Calculated properties

transition-state theory on ωB97M-V//r2SCAN+rVV10 predicts that the reaction C3H9Si* + H2O → C3H10OSi + H* at a full inhibitor layer of (dimethylamino)trimethylsilane (bound by SiMe3(NMe2) + H* → SiC3H9* + C2H7N; 3.9 per nm²) on amorphous Ta₂O₅ with 4.7×10¹⁴ OH/cm² (10 Pa gas pressure, 1.27 nm² cell) (remark: r2SCAN+rVV10 missed its lab check on layers' densities and losses; a higher saddle may lie on the way; one patch of a glass that a learned potential made; the slab has a lower form; with estimated vibrations) has a log10 of the rate constant of the reaction from the adsorbed state in s⁻¹ (250 °C) of -4.0. r2SCAN gives an SnS-type monolayer of SnTe (at -2% strain along the zigzag axis with the other axis held, relaxed from a polar start) (remark: not checked against measurements) a valence band maximum relative to the vacuum above of -4.078 eV and a conduction band minimum relative to the vacuum above of -3.337 eV. HSE06 on r2SCAN geometries gives a Ga atom (neighbours O at 1.88, 1.88, 1.98 and 1.99 Å; H at 1.80 Å; nearest metal In at 2.99 Å; 1.8 Å from the defect) at an O vacancy holding one H (charge +1; as H on metal; the missing O was bonded to 1 In, 1 Ga and 1 Zn; nearest metals Ga at 2.0 Å, In at 2.1 Å, Zn at 2.7 Å, In at 3.1 Å and Ga at 3.4 Å) in amorphous InGaZnO4 (cooled at 270 K/ps) (remark: such values missed their lab check; a learned potential made the glass; the sign means little, as η is near 1) a quadrupole coupling C_Q of ⁷¹Ga of -4.8 MHz and a field-gradient asymmetry η of 0.86. LDA predicts that perovskite SrTiO3 with 1 Y for Ti and 1 F for O in 4 formula units (lowest arrangement found, stress-free, space group P1, pseudocubic axes a ≤ b ≤ c, single domain at 0 K and fixed strain) (remark: the same calculation in r2SCAN+rVV10 missed its lab check; the cell is polar, so this may be a frozen ferroelectric's response; omits the quantum motion that keeps real SrTiO3 non-polar) has a permittivity between fields of ±1 MV/cm (along a) of 96.8, a polarization induced by 1 MV/cm (along a, in the stiffer sense) of 5.88 μC/cm², an energy density stored at 1 MV/cm (along a, in the stiffer sense) of 2.65 J/cm³, a polarization induced by 1 MV/cm (along a, in the softer sense) of 11.08 μC/cm² and an energy density stored at 1 MV/cm (along a, in the softer sense) of 5.50 J/cm³. r2SCAN predicts that W_Si substitutional defect at the coincidence-site interface of tetragonal-phase WSi₂(110) and N-terminated TiN(111) (0.71 nm² per antisite atom, 4:9 surface unit cells, rotation angle 0.2°, misfit strains of 1.2% and 0.4% taken up by TiN) (remark: not checked against measurements; an idealized interface, with no sites tried inside the TiN) has a free-surface segregation energy from a substitutional site in bulk WSi2 (negative if bound) (antisite atom on the TiN fracture surface) of -2.18 eV. r2SCAN with HSE06 band edges predicts that As_Li in ferroelectric NbLiO₃ [R3c] (remark: a further charge may be stable) has a highest stable charge of 4 e and a lowest stable charge of 2 e. HSE06 on r2SCAN geometries gives an O atom (bonded to 4 In; to 3 In without the defect; 2.47 Å from the defect) at interstitial H (charge -1; as H on metal; nearest metals In at 1.8 Å, In at 2.0 Å, In at 2.5 Å, In at 3.3 Å and In at 3.7 Å) in In₂O₃ (amorphous) (remark: such values missed their lab check; a learned potential made the glass; usually not the lowest form at this charge) a quadrupole coupling C_Q of ¹⁷O of -1.56 MHz. r2SCAN predicts that O diffusion along the coincidence interface of Mo(110) with Ti-terminated TiN(111) (surface cell ratio 14:13, misorientation 0.8°, ε1 = 0.2% and ε2 = -2.7% in TiN) (remark: this method missed its lab check; an idealized interface) has a segregation energy from its most stable site in bulk Mo (negative if bound) of -3.35 eV.